Simulation summary

r2SCAN gives La2Ir2Sn in C2/c a mean interband ε2 from 800 to 2500 nm of 32. r2SCAN gives Pa2CH2 in P-3m1 a mean Bader charge (Pa) of 1.70 e, a mean Bader charge (C) of -2.01 e and a mean Bader charge (H) of -0.69 e. r2SCAN gives Al2AuY2 in P4/mbm a states at the Fermi level of 0.66 per eV per atom. r2SCAN gives ScMn6Ge6 in Immm an energy of formation of -0.3 eV per atom. r²SCAN+U gives F6FrGaMn in Imma a net moment of 0.0 μB per atom. r2SCAN predicts that Ga3PdRu2 in Cmmm has a mean Bader charge (Ru) of -0.60 e, a mean Bader charge (Pd) of -0.55 e and a mean Bader charge (Ga) of 0.58 e. r2SCAN gives La2Pd2Y in P4/mbm a unscreened plasma energy of free electrons of 2.64 eV, a least unscreened plasma energy over polarisations of 2.44 eV, a lowest plasmon of 10.48 eV, a plasmonic quality −ε1/ε2 at 633 nm of 0.21, a sunlight absorbed by an opaque piece of 41 % and a daylight through a 10 nm film of 28 %. r2SCAN gives Cu2Pd5 in C2/c a nearest neighbours (Pd–Cu) of 2.62 Å and a nearest neighbours (Pd–Pd) of 2.68 Å.